Simulation summary

Q: What does RPBE//rev-vdW-DF2 give for NH/Ir(100) (remark: the same calculation in rev-vdW-DF2 missed its lab check)?
A: The formation energy ΔEf with respect to gaseous NH3 and H2 is 0.27 eV.

Task: estimate the RPBE//rev-vdW-DF2 result for NH2NH(ads) on CO-precovered Mo(110) with a CO areal density of 12.5 × 10^14 cm⁻² (1.12 nm² cell) (remark: the same calculation in rev-vdW-DF2 missed its lab check on clean surfaces).
Answer: formation energy ΔEf with respect to gaseous NH3 and H2 2.01 eV and change in adsorption energy relative to the clean surface (positive = weaker binding) 1.45 eV

Q: What does RPBE//rev-vdW-DF2 give for Ni(CH2CHCH)Cp adsorbed on Ni/Si-terminated NiSi(010) (axes b < a < c) (remark: the same calculation in rev-vdW-DF2 missed its lab check; an adsorbate's ring lies on the surface, and has nearly left its metal)?
A: The formation energy referenced to solid Ni and gas-phase CH4 and H2 is 9.77 eV.

Q: What does RPBE//rev-vdW-DF2 give for CH2C/Rh(100) (remark: the same calculation in rev-vdW-DF2 missed its lab check)?
A: The formation energy ΔEf with respect to gaseous CH4 and H2 is 2.18 eV.

Task: estimate the r²SCAN+rVV10//rev-vdW-DF2 result for PF adsorbed on the (100) facet of NiAl with Al as the terminating layer (remark: the same calculation in rev-vdW-DF2 missed its lab check; some starts fell apart, so it may be short-lived).
Answer: formation energy w.r.t. HF(g) + PH3(g) + H2(g) -2.45 eV